Computed values

a mean-field microkinetic model on optB88-vdW//rev-vdW-DF2 (worse than guessing on published processes) gives thermal ALD of Ir on Ir(100) from Ir(acac)(CO)2, then H2O (doses: 10 Pa for 2 s then 100 Pa for 10 s, with 5 s purges, acac: acetylacetonate) (remark: this model missed its lab check; the model has no sink for the precursor's carbon, so any that stays limits growth) an ALD window start temperature (temperature scan 50 to 400 °C) of 175 °C.
LAK on r²SCAN geometries gives ZnS in the cubic F-43m structure with 3.12% of the Zn atoms replaced by Al (8.0×10²⁰ cm⁻³) (periodic dopants in charge state q = 0, undoped lattice parameters from r2SCAN, w/o SOC) (remark: the same calculation in HSE06 missed its lab check) a theoretical Δ(E_C − E_V) on doping for the host-like band edges of 0.017 eV.
HSE06-D3(BJ) on r²SCAN+rVV10 geometries gives a single H2S molecule on freestanding single-layer h-BN with a 13-atom pore of the three rings around one B, its 9 edge atoms each terminated by one H (in the van der Waals well) a theoretical E_g at Γ (92-atom periodic sheet) of 5.49 eV.
PBEsol gives a random distribution of aluminum vacancies in ScAl2 in Fd-3m (defect-to-lattice-site ratio 5.9:100, corresponding to 9% of the aluminum positions) a shortest Sc–Sc distance of 3.06 angstrom, a shortest Sc–Al distance of 2.96 angstrom and a shortest Al–Al distance of 2.55 angstrom.
HSE06 predicts that an Au substitutional on Ce in ceria (CeO2) in Fm-3m, No. 225 (atoms exchanged with reservoirs of the pure elements) (remark: a hybrid suits this metal reservoir poorly; not checked against measurements) has an E_form (E_F at midgap) of 13.02 eV, a preferred defect charge q with the electron chemical potential at mid-gap of -1 e, a formation energy E_f of the defect with charge +1 for a Fermi level at the top of the valence band of 12.77 eV and a formation energy E_f of the defect with charge -1 for a Fermi level at the top of the valence band of 14.83 eV.
LAK on r²SCAN geometries gives a Ga atom (bonded to 4 O; 3.94 Å from the defect) at an O vacancy (charge 0; the missing O was bonded to 2 Ga and 1 Zn; nearest metals Ga at 1.4 Å, Ga at 1.7 Å, Zn at 2.1 Å, Ga at 3.5 Å and Ga at 3.8 Å) in amorphous Ga-Zn mixed oxide with a molar Ga-to-Zn ratio of 2:1 (remark: such values missed their lab check; a learned potential made the glass) a ⁷¹Ga C_Q of 24.6 MHz.
HSE06 predicts that the H_i-Ti_Hf associate in hafnium silicate (HfSiO4) in I41/amd (ground-state configuration in each charge state) (remark: the pair may not be bound; the supercell may bias an open shell's anisotropy; not checked against measurements) has an ε(0/-2) − E_VBM at ΔV/V = -1.5% (hydrostatic) of 5.288 eV, an ε(0/-2) − E_VBM at ΔV/V = +1.5% (hydrostatic) of 5.236 eV, a Fermi level above E_V at which the stable charge state changes between 0 and -2, with -2% biaxial strain in the (001) plane of 5.212 eV, a Fermi level above E_V at which the stable charge state changes between 0 and -2, with +2% biaxial strain in the (001) plane of 5.299 eV, a thermodynamic transition level (0/-2) relative to the valence band maximum, uniaxial stress along [100] giving -1% strain, energetically preferred orientation of 5.251 eV and a thermodynamic transition level (0/-2) relative to the valence band maximum, uniaxial stress along [100] giving +1% strain, energetically preferred orientation of 5.273 eV.
r2SCAN predicts that an extra K atom in amorphous Ni50Ta50 (relaxed from the largest voids, mean over sites) (remark: not checked against measurements; a learned potential made the glass) has an insertion energy relative to bulk K of 6.10 eV and an E_sol at the TS of the minimum-barrier hop (vs. bulk K) of 7.42 eV.
LDA on r²SCAN+rVV10 geometries predicts that a free-standing (001) film of 6 cation layers cut from monoclinic (P21/c) Hf0.5Zr0.5O2 (Hf and Zr in alternate planes, 2×1 cell, bare, doped with 2 N for O and 1 O vacancy per 53 Å² cell, dopants in the outermost cation layer at the face with the lower vacuum level before doping) (remark: the same calculation in r2SCAN+rVV10 missed its lab check; the doped film is only metastable with the dopants in the middle) has a seg. energy w.r.t. film centre (negative = favourable) of -0.722 eV per N.
r²SCAN+rVV10 predicts that the etch step *RuO + *F → RuOF(g) (the Ru is an adatom, and takes F from the terrace) on Ru(10-10) with a terrace F density of 4.4 per nm² (surface area of 0.92 nm² per cell) (remark: not checked against measurements; r2SCAN+rVV10's magnetism here may be an artefact) has a surface reaction energy before product desorption of -0.03 eV and a reaction energy, final state the adsorbed product in its most stable form found of -0.58 eV.
r²SCAN+rVV10 predicts that the band of the rock of CH3 bonded to N (the 3rd highest in wavenumber of 4 such; one mode per cell) at the reacting site before the step NMe2* → NMe* + CH3* (earlier: NMe2 is adsorbed alone) on uncovered (110) face of molybdenum (in-plane cell area of 1.1 nm²) (remark: not checked against measurements) has an IR intensity per cell from the dynamic dipole normal to the surface of 0.0 km/mol.
PBEsol gives lattice diffusion of Ta in fcc Rh (remark: the same calculation in r2SCAN missed its lab check) a sum of migration energy and any defect formation energy of 4.05 eV.
RPBE on rescaled r²SCAN geometries predicts that a freestanding 0.45-nm-diameter nanowire oriented along the [110] direction of AlSc in Pm-3m (4-atom Al2Sc2 repeat unit, axial transport at 300 K) (remark: not checked against measurements; functionals differ widely on its moments) has a ballistic conductance for a Fermi level shift of -0.2 eV of 2.56 G₀, a ballistic conductance for a Fermi level shift of -0.1 eV of 0.362 G₀, a ballistic conductance for a Fermi level shift of +0.1 eV of 0.461 G₀ and a ballistic conductance for a Fermi level shift of +0.2 eV of 1.86 G₀.
r²SCAN molecular dynamics predicts that one impact of a neutral 50 eV Xe atom on adsorbate-free monoclinic HfO2(-111) (normal incidence, aimed 0.1 Å from the highest Hf atom, on a line passing 1.69 Å from O at the top and 0.10 Å from Hf 0.9 Å below the top, slab at 0 K) (remark: not checked against measurements; one trajectory, not a mean) has a kinetic energy of the reflected xenon atom of 3.30 eV, a Xe energy retention on reflection of 6.6 %, an angle of emergence of the backscattered Xe from the normal of 11 degrees and a change in flight direction of the Xe projectile on reflection of 169 degrees.
r2SCAN predicts that C on O's site in a stack of amorphous HfO2 between TiN(001) electrodes (2.3 Å from the outermost atomic plane of the electrode at interface 1, coordinated by 2 Hf and 1 Ti, 8.6×10¹³ cm⁻²) (remark: one site in one model; includes another atom's leaving its site; includes a wider rearrangement of the stack; not checked against measurements) has a defect formation energy at the Fermi energy of the electrode relative to graphite and O2 molecules of 4.68 eV.
HSE06 predicts that a single O vacancy near where HfO2 meets the Ga-terminated (001) face of GaAs (5.7 Å into the amorphous HfO2 from interface 2, the lower cation-terminated (001) face of GaAs against HfO2, at a site bonded to 3 Hf) (remark: one site in one model) has a net spin polarization N↑ − N↓ in charge state 0 of 0.00 Bohr magnetons and a closest Hf–Hf distance across the vacancy at charge 0 of 3.28 angstrom.